Within HSEsol+SOC, CaPd2GeSi (I4mm) is found to have a theoretical electronic band gap of 0.00 eV.

Within HSEsol, trigonal AuAg4In (No. 156) is found to have a theoretical electronic band gap of 0.00 eV.

Hf4Zr4Mo3WIr4 (P-43m) was studied in PBEsol+DMFT, where its theoretical electronic band gap equals 0.00 eV.

Within HSE06, a tetragonal Zr5Ga3(101) slab (No. 140) (9.5 Å film) is found to have a theoretical electronic band gap of 0.00 eV. Experimentally, bulk Zr5Ga3 (phase not stated) has a band gap of 0 eV (a metal, no gap).

Within TASK, monoclinic Sn2Ge8S2Te7Se (No. 6) is found to have a theoretical electronic band gap of 0.60 eV.

Within LDA, cubic cobalt disulphide (No. 205) is found to have a theoretical electronic band gap of 0.00 eV. When it is measured, the band gap is 0 eV (a metal, no gap).

Within LDA, a monoclinic AgHg2InS4(010) slab (No. 8) (8.2 Å film) is found to have a theoretical electronic band gap of 1.29 eV.

Within r²SCAN+D4, rhombohedral La2Al2Se (No. 166) is found to have a theoretical electronic band gap of 0.00 eV.